{"formula": "BaY2NiO5", "sg": "P4/mbm", "case": "spin-restricted", "xc": "DFT (r2SCAN)", "modulus of rigidity (G) [GPa]": 83, "E [GPa]": 211}